Task: estimate the GGA-PBEsol result for BaSr3Zn4In4 (space group Pm, monoclinic).
Answer: polycrystalline longitudinal sound velocity 3.460 km/s, v_t (polycrystal) 1.974 km/s and θ_D from elastic constants 219.7 K

Q: What does DD-r²SCANH give for CsBrF2 (space group Pnnm, orthorhombic)?
A: The computed electronic band gap is 7.96 eV.

Q: What does GGA-PBEsol give for Ba2ZrS2Se2 (space group I4/mmm, tetragonal)?
A: The elastic constant C33 is 104.2 GPa, the elastic constant C44 is 18.02 GPa, the Hill-averaged Poisson ratio is 0.287, the polycrystalline longitudinal sound velocity is 4.400 km/s, the v_t (polycrystal) is 2.403 km/s and the θ_D from elastic constants is 262.1 K.

Task: estimate the HSE result for MgCaGe2P4 (space group I-4, tetragonal).
Answer: computed minimum direct band gap 1.631 eV

Q: What does GGA-PBEsol give for V2CuC (space group R-3m, rhombohedral)?
A: The θ_D from elastic constants is 568.7 K.

Q: What does rVV10 give for TaWV2S8 (space group Pmm2)?
A: The K_0 is 53 GPa.

Task: estimate the revTPSS result for YCoSi (space group P4/nmm, tetragonal).
Answer: magnetic moment per atom 0.04 Bohr magnetons per atom

Task: estimate the GGA-PBEsol result for Zr2Ti3Ir (space group R-3m, rhombohedral).
Answer: lowest Γ-point phonon frequency excluding acoustic modes (imaginary reported as negative) 104.5 cm-1, phonon-limited basal-plane resistivity at 300 K 51.86 μΩ cm, ρ_c (phonon-limited, 300 K) 37.69 μΩ cm, λ_ep 0.362 and conduction-electron mean free path at 300 K 3.678 nm